DFT results

We ran vdW-DF-C09 on AgMg₄Pd₂Rh (space group R-3m) and found that its theoretical band gap E_g is 0.00 eV.